Calculated properties

[r²SCAN+U and HSE06] rhombohedral Al₄NiZnO₈ in R3m: static relative permittivity = 9
[HSE06+SOC] defect chalcopyrite Ga₂ZnTe₄: intrinsic carrier conc. (T = 900 K) = 4.2e+15 cm^-3
[r²SCAN] tetragonal La₄S₇ in I-42m (remark: has imaginary modes; without LO-TO splitting): top zone-centre optical mode = 275 cm⁻¹
[r²SCAN] Ba3B2N4 in P212121 (remark: signs depend on the cell's orientation): ionic contribution to the Pockels coefficient r52 = -0.82 pm/V, ionic contribution to the Pockels coefficient r63 = -0.34 pm/V, ionic contribution to the Pockels coefficient r41 = -0.16 pm/V